Compound; Symmetry; Case; Functional; Remark; Result
Sr8Ti7SiO24; Pm-3m; -; r²SCAN; -; "D_calc 5.16 g/cc; formation energy ΔE_cp relative to the most competing phases 30 meV/atom; E_coh 6.40 eV atom⁻¹"
ordered NiSn₀.₅Ge₀.₅; Pmmn; -; r²SCAN; -; "D_calc 8.37 g/cc; formation energy ΔE_cp relative to the most competing phases 14 meV/atom; E_coh 4.33 eV atom⁻¹; N(E_F) 0.46 per eV per atom"
Zr₃Re₂OsSi₂B (010); Amm2; -; r²SCAN; -; work function 4.07 eV
NiV₂MoO₉; C2/m; -; r2SCAN+U+rVV10; -; ΔE_f -1.99 eV atom⁻¹
Y₂Ta₃Ge₄; P4₁2₁2; -; r²SCAN; -; net spin moment 0.00 Bohr magnetons per atom
VCoAs; F-43m; elements: metals; r²SCAN; another defect is cheaper; energy cost of the most favourable interchange of two atoms of different species 1.19 eV
LuZnGaO₄; P2/m; -; r²SCAN; -; ΔE_f -2.58 eV atom⁻¹
Ag8As; I4/mmm; (110) surface, slab: large; BEEF-vdW, on RPBE's structures; -; "COOH adsorption energy (BEEF-vdW) -0.27 eV; HCOO adsorption energy (BEEF-vdW) -0.97 eV; COOH adsorption energy minus HCOO adsorption energy using the BEEF-vdW functional 0.70 eV"
BaBi₂O₆; P3̄1m; -; vdW-DF-cx; -; volume per atom 17.5 Å3/atom
Cs₂BeAlTiO₄(AsO₄); Pc; neutral vacancy on the O sublattice (V_O); HSE06; -; ΔM_tot per vacancy 0.00 μ_B
Al4Si2C5; P21/c; -; HSEsol; -; theoretical band gap 2.28 eV
Cu₂PdGeO₄; C2/m; -; r²SCAN; -; "D_calc 6.28 g/cc; formation energy ΔE_cp relative to the most competing phases 114 meV/atom; E_coh 4.32 eV atom⁻¹"